Simulation summary

formula	symmetry	case	theory	remark	result
TaAs2	I4/mmm	-	r2SCAN+rVV10	-	average DOS within approximately ±0.2 eV of the Fermi level 0.419 states/eV per atom
Cd2SSe	R-3m	-	PBEsol	doubtful	average DOS within approximately ±0.2 eV of the Fermi level 0.130 states/eV per atom
CdSiP2	P3m1	-	LDA	-	average DOS within approximately ±0.2 eV of the Fermi level 0.356 states/eV per atom; average Fermi velocity 4.066 10⁵ m/s
Ti3MoCN	Imm2	+1.5% uniaxial strain along [010]	r2SCAN	-	average DOS within approximately ±0.2 eV of the Fermi level 0.430 states/eV per atom; elastic strain energy 2.898 meV/atom; uniaxial stress (+ tensile, − compressive) 4.811 GPa
WMo	Cmmm	+2% biaxial strain in the (010) plane	PW91	-	average DOS within approximately ±0.2 eV of the Fermi level 0.565 states/eV per atom; average Fermi velocity 7.524 10⁵ m/s
TiNbVN3	Imm2	+1.5% uniaxial strain along [100]	PBE	-	average DOS within approximately ±0.2 eV of the Fermi level 0.578 states/eV per atom; spin polarization near EF 17.87 %; highest spin magnetic moment among all atomic sites 0.788 Bohr magnetons; elastic strain energy 2.471 meV/atom; uniaxial stress (+ tensile, − compressive) 5.176 GPa
tetragonal cesium superoxide	I4/mmm	at 1.5 GPa	PBEsol	-	average DOS within approximately ±0.2 eV of the Fermi level 2.016 states/eV per atom; average Fermi velocity 1.074 10⁵ m/s
cubic lanthanum titanium trioxide	Pm-3m	-	r2SCAN	-	average DOS within approximately ±0.2 eV of the Fermi level 0.407 states/eV per atom
Tl2Zn3N2Te	P6/mmm	-	LDA	-	average DOS within approximately ±0.2 eV of the Fermi level 0.103 states/eV per atom
CeLaFe2Ge2	P4mm	-	PBEsol	doubtful	average DOS within approximately ±0.2 eV of the Fermi level 0.862 states/eV per atom
HfTiN2	Pmmn	-2% biaxial strain in the (001) plane	PBE	-	average DOS within approximately ±0.2 eV of the Fermi level 0.360 states/eV per atom; elastic strain energy 14.95 meV/atom; average in-plane normal stress (+ tensile, − compressive) -11.36 GPa
Li3Pd	I4/mmm	-	PBE	-	average DOS within approximately ±0.2 eV of the Fermi level 0.289 states/eV per atom